Calculated properties

| Formula | Space group | Method | Compression modulus [GPa] |
|---|---|---|---|
| ZnSiSb<sub>2</sub> | I-42d | DFT (r2SCAN) | 57 |